First-principles data

r²SCAN, of the electrons alone, at long wavelengths predicts that Cs1 F2 Nb1 O2 [Amm2, No. 38] has a birefringence magnitude of 0.314 and a real part of the refractive index of 1.811.